Calculated properties

compound & symmetry & theory & result \\
\hline
monoclinic NaNb3Te4O16 & P2_1/m, #11 & r2SCAN & nearest neighbours (Te–O) 1.82 Å; nearest neighbours (Nb–O) 1.85 Å; nearest neighbours (Na–O) 2.48 Å \\
tetragonal Ni8In intermetallic & I4/mmm, #139 & r2SCAN & nearest neighbours (Ni–Ni) 2.40 Å; nearest neighbours (Ni–In) 2.59 Å \\
tetragonal hafnium nickel aluminum silicide Hf2Ni4AlSi3 & P-4m2, #115 & r2SCAN & nearest neighbours (Ni–Si) 2.18 Å; nearest neighbours (Ni–Al) 2.32 Å; nearest neighbours (Hf–Si) 2.85 Å \\
tetragonal BaAuZnGa2 intermetallic & I-4m2, #119 & r2SCAN & nearest neighbours (Au–Ga) 2.65 Å; nearest neighbours (Zn–Ga) 2.65 Å; nearest neighbours (Ba–Au) 3.50 Å \\